one adsorbed Cl atom on an Rh(110) substrate
functional: transition-state theory on PBEsol
remark: the same calculation in r2SCAN+rVV10 missed its lab check on barriers
Γ_hop per path in the easiest direction at 25 °C: 1e+08 s⁻¹
Γ_hop per path in the easiest direction at 100 °C: 9.1e+08 s⁻¹
Γ_hop per path in the easiest direction at 250 °C: 1.1e+10 s⁻¹
Γ_hop per path in the easiest direction at 400 °C: 4.4e+10 s⁻¹

reduced-density amorphous InGaZnO4 (ρ = 4.75 g cm⁻³), Zn atom (neighbours O at 1.89, 1.90, 2.03 and 2.04 Å; nearest metal In at 2.87 Å; 7.02 Å from the defect) at an O vacancy holding one H (charge 0; as H on metal; the missing O was bonded to 1 In, 1 Ga and 1 Zn; nearest metals In at 2.1 Å, Zn at 2.1 Å, Ga at 3.0 Å, Ga at 3.5 Å and Zn at 3.7 Å)
functional: r²SCAN
remark: a learned potential made the glass; this form is never the stable one in HSE06
s-projected atomic spin population (PAW sphere): 0.001 electrons
p contribution to the atom's net spin in its projector augmented-wave (PAW) sphere: 0.002 electrons
atomic d spin population ρd within the PAW radius: 0.005 electrons

rutile stannic oxide (P4_2/mnm, tetragonal), Ga_Sn-V_O complex, charge +2, spin 1/2, about Cs symmetry, nucleus: Sn with 6 O at 2.02 to 2.21 Å, 2.21 Å from the atom with the most spin
functional: PBEsol on HSE06 geometries
integrated spin magnetization in the atom's Voronoi volume: -0.005 electrons

ZrSi2 (Cmcm), Li on Si's site, the lowest of the inequivalent sites, rich limits set by the pure elements or spontaneous vacancies, ignoring other compounds
functional: r²SCAN
remark: not checked against measurements
dissolution energy of Li from bulk Li (Zr-rich): -0.55 eV
dissolution energy of Li from bulk Li (Si-rich): 0.24 eV